Simulation summary

Calculations on an O atom (bonded to 3 Ga; 2.82 Å from the defect) at an O vacancy with one H 3.6 Å away (charge -1; as H on metal; the missing O was bonded to 2 Ga and 1 Zn; the metals nearest to the vacant site are Ga at 1.5 Å, Ga at 1.6 Å, Zn at 2.1 Å, Ga at 3.2 Å and Ga at 3.2 Å) in amorphous Ga-Zn oxide (Ga:Zn = 2:1) with r2SCAN (remark: such values missed their lab check; a learned potential made the glass; metals trap two of the electrons; includes a lasting rearrangement of the glass) yield an oxygen-17 quadrupolar coupling C_Q of 6.26 MHz and an EFG tensor asymmetry of 0.10.
Calculations on an O atom (bonded to 1 In and 2 Ga; 3.32 Å from the defect) at an O vacancy holding two H (charge 0; as two H on metals; the missing O was bonded to 1 In and 2 Ga; nearest metals Ga at 1.8 Å, In at 2.2 Å, Ga at 2.4 Å, Ga at 3.4 Å and Ga at 3.8 Å) in In-Ga-Zn oxide (amorphous, 2:3:1 metal atomic ratio) with LAK on r²SCAN geometries (remark: such values missed their lab check; a learned potential made the glass) yield an oxygen-17 quadrupolar coupling C_Q of 2.65 MHz.